Computed values

a shorted capacitor of tetragonal (P4mm) KNbO3 (001) between SrO-ended SrMoO3(001) electrodes, 17 cation planes thick, ending in NbO2, cubic perovskite SrMoO3 strained to fit the film, started as one domain, polarity named as it started / r2SCAN+rVV10 (remark: not checked against measurements; the film split into two opposed domains, so its polarization and field are only means) / out-of-plane strain ε33 at the film's midplane (reference: bulk at the same in-plane lattice) -1.0 %
W(110)/wz-Zn0.67Mg0.33O(0001)/W(110) heterostructure under short-circuit conditions, 8 layers of cations, ordered alloy, minority-cation zigzag chains, bcc W electrode at the film's in-plane lattice constant, monodomain / r2SCAN+rVV10 (remark: not checked against measurements; the electrode is strained by up to 5.7%; an interface reacted) / out-of-plane strain ε33 at the film's midplane (reference: bulk at the same in-plane lattice) 0.2 %